| formula | space group | case | functional | remark | result |
|---|---|---|---|---|---|
| CaBaH2O2At2 | Cm, #8 | - | r²SCAN+D3(BJ) | - | relative permittivity ε_r (electronic contribution, averaged over directions) 3.598; long-wavelength index of refraction (isotropic average) 1.897 |
| RuInAgH6 | P312, #149 | - | r2SCAN | - | static relative permittivity 19.6 |
| Hg3Cd3Se5Te | P3m1, #156 | - | AM05 | - | formation energy -0.38 eV per atom |
| Ba2MgCdZn2Se6 | C2/m | +1.6% biaxial strain in the (010) plane | r2SCAN | - | longest Zn bond length in the first coordination shell 2.508 Å; (010) out-of-plane strain -0.872 % |
| Ca2NH | P-3m1, #164 | - | HSE06 | - | calculated band-gap energy 2.56 eV |
| Al2ZnSe4 | I-42m, #121 | - | r2SCAN | without LO-TO splitting | maximum zone-center phonon frequency (no LO-TO splitting) 408 cm^-1 |
| NiWTi2 | Fm-3m, #225 | uniaxially strained by +1.5% along [001], zero transverse strain | HSE06 | - | calculated band-gap energy 0.00 eV |
| CuCo3Ti4 | Pmmm, #47 | - | PBEsol | - | compression modulus 175 GPa |
| AuNiRhTa | I-4m2, #119 | - | WC | - | formation energy -0.32 eV per atom |
| ordered PtS1.75Te0.25 | R3m, #160 | - | r2SCAN | - | CBM effective mass 0.37 m_0 |
| MgCd2As2 | P-3m1 | - | sX-LDA | - | calculated band-gap energy 0.20 eV |
| TaHf3N4 | P-6m2, #187 | - | r2SCAN | - | density ρ 14.16 g cm⁻³; mean nearest-neighbour distance 2.232 Å; a-axis lattice constant 3.091 Å; unit cell dimension c 10.95 Å; mean Ta-site bond distance (CN = 6) 2.219 Å |